Calculated properties

We ran LDA on a (110) superlattice of rock-salt MgO and BeO (5 and 1 cation planes in turn, stress-free, space group Pm, pseudocubic axes a ≤ b) (remark: not checked against measurements) and found that its polar displacement parallel to a averaged over magnesium sites is 0.017 Å, its average polar shift of Mg in the b direction is 0.017 Å, its average Mg polar off-centering along c is 0.071 Å and its ionic polarisation using formal charges is 34.6 μC cm⁻². When Be-alloyed rock-salt MgO containing 4 Be in place of Mg per 16 formula units (one quasi-random cell, (001) film at +1% biaxial strain, space group P1, pseudocubic axes a ≤ b) is calculated with LDA (remark: not checked against measurements; includes local shifts around the defects), the polar displacement parallel to a averaged over magnesium sites is 0.049 Å, the average polar shift of Mg in the b direction is 0.052 Å, the average Mg polar off-centering along c is 0.064 Å and the ionic polarisation using formal charges is 50.8 μC cm⁻². When Be-alloyed rock-salt MgO containing 1 Be in place of Mg per 16 formula units (stress-free, space group R3m, pseudocubic axes a ≤ b ≤ c) is calculated with PBEsol (remark: not checked against measurements; includes local shifts around the defects), the polar displacement parallel to a averaged over magnesium sites is 0.017 Å, the average polar shift of Mg in the b direction is 0.017 Å, the average Mg polar off-centering along c is 0.017 Å and the ionic polarisation using formal charges is 11.0 μC cm⁻².